Crystal, Case, Method, Remark, "Percolation threshold energy for long-range hopping above the most stable site, charge state +1 [eV]"
H_i in a-InGaZnO4 (quench rate 3 K/ps), 168-atom sample no. 4, DD-PBE0, "a learned potential made the glass; the activation energy is too high, to judge by measurements", 1.26